an O vacancy in amorphous Ga-Zn oxide (Ga:Zn = 1:2), 156-atom sample no. 6 / HSE06 (relaxed in HSE06) + transition-state theory with r²SCAN prefactors (remark: a learned potential made the glass; not checked against measurements) / log₁₀(D / cm² s⁻¹) at 100 °C for EF = E_CBM, including trapping at q = 0 -27.2 / log₁₀(D / cm² s⁻¹) at 200 °C for EF = E_CBM, including trapping at q = 0 -21.6 / log₁₀(D / cm² s⁻¹) at 300 °C for EF = E_CBM, including trapping at q = 0 -18.0 / log₁₀(D / cm² s⁻¹) at 400 °C for EF = E_CBM, including trapping at q = 0 -15.5
an O vacancy in amorphous In-Ga oxide (In:Ga = 1:1), 180-atom sample no. 7 / r²SCAN + transition-state theory (remark: a learned potential made the glass; not checked against measurements; corrected for the glass's own relaxation) / log10 of the defect diffusivity in cm²/s, charge +2, 100 °C -19.6 / log10 of the defect diffusivity in cm²/s, charge +2, 200 °C -16.0 / log10 of the defect diffusivity in cm²/s, charge +2, 300 °C -13.8 / log10 of the defect diffusivity in cm²/s, charge +2, 400 °C -12.2
amorphous InGaZnO4 with an O vacancy, quenched at a rate of 3 K/ps, 168-atom sample no. 4 / HSE06 + transition-state theory with r²SCAN prefactors (remark: a learned potential made the glass; not checked against measurements) / log10 of the defect diffusivity in cm²/s, charge +2, 100 °C -29.3 / log10 of the defect diffusivity in cm²/s, charge +2, 200 °C -23.1 / log10 of the defect diffusivity in cm²/s, charge +2, 300 °C -19.0 / log10 of the defect diffusivity in cm²/s, charge +2, 400 °C -16.2
O-site vacancy in the amorphous phase of Ga2O3, mean over samples / HISS + transition-state theory with r²SCAN prefactors (remark: a learned potential made the glass; not checked against measurements) / log10 of the defect diffusivity in cm²/s, charge +2, 100 °C -27.6 / log10 of the defect diffusivity in cm²/s, charge +2, 200 °C -22.0 / log10 of the defect diffusivity in cm²/s, charge +2, 300 °C -18.3 / log10 of the defect diffusivity in cm²/s, charge +2, 400 °C -15.7